First-principles data

Formula	Symmetry	Method	d_min(Nb–first shell) [Å]	Maximum distance from Nb to its first-shell neighbors [Å]
monoclinic titanium niobium nitride (Ti5NbN6)	C2/m, #12	GGA-PBEsol	2.160	2.170
monoclinic tantalum niobium nitride (TaNbN)	Cm, #8	GGA-PBEsol	2.143	2.155
monoclinic Ta2NbAsO10	Pm, #6	GGA-PBE	1.790	2.251
monoclinic titanium niobium nickel silicide (Ti5Nb2NiSi8)	Pm, #6	GGA-PBEsol	2.508	2.749
monoclinic lutetium tantalum niobium oxide (Lu2TaNbO8)	P2, #3	GGA-PBE	1.866	1.988